According to HISS, a Fe-for-Co substitution (Fe_Co) (site 1 of 2) in Y5Co2Si (Fmmm) (1 of 8 replaced) (remark: doubtful: it relaxed to a cell whose proportions differ from the given one's by over 8%) has a density of states within about 0.4 eV of the Fermi level of 0.596 states/eV per atom, a spin polarisation near the Fermi level of 3.42 %, a net spin moment of the cell of 5.979 μB and a largest spin moment on one atom of 3.296 μB.
At the DFT-r2SCAN level, an As-for-Sb substitution (As_Sb) (site 4 of 5) in Ga3Al3PSb5 (Pmm2) (1 of 10 replaced) shows a substitution energy of -0.49 eV.
At the BLYP level, a Hf-for-Ta substitution (Hf_Ta) (site 1 of 2) in Bi4Ta2O11 (P-1) (1 of 4 replaced) (remark: doubtful: it includes the strain energy of another functional's geometry) shows a substitution energy of 0.35 eV.
According to DFT-r2SCAN, Ta2W2Ru (I4/mmm) has a lattice constant a of 3.184 Å and a lattice constant c of 15.99 Å.
According to DFT-PBEsol, TlHF2 (I4/mcm) (remark: without LO-TO splitting) has a highest zone-center phonon of 1481 cm-1.
According to rVV10, a Cr-for-Pt substitution (Cr_Pt) in HfZrPtSe6 (Cm) (with 25% chromium) (remark: doubtful: the moment doesn't fit the electron count, so bands are partly filled on this k-mesh) has a net spin moment of the cell of 2.78 μB and a largest spin moment on one atom of 2.722 μB.
At the vdW-DF2 level, Na2ZrGe2SO6 (P1) (two solute atoms near each other) (remark: doubtful: it includes the strain energy of another functional's geometry) shows an interaction energy of the pair (negative for attraction) of 0.337 eV.
At the DFT-HSE06 level, NbCr2W2 (Cm) shows a computed band gap of 0.00 eV.